Calculated properties

- α-Al2O3 [R-3c], defect pair of an yttrium substitutional on aluminum and a silicon substitutional on aluminum, charge 0, spin 1/2, about C3 symmetry, nucleus: Al with 6 O at 1.79 to 2.00 Å, 3.76 Å from the atom with the most spin, mean of 3 alike: DD-PBE0 on HSE06 geometries (remark: this charge is never the stable one; the isotropic part lacks core polarization) isotropic ²⁷Al HFCC 9.32 MHz, axial part b of the aluminum-27 hyperfine interaction (A∥ = A_iso + 2b) 0.91 MHz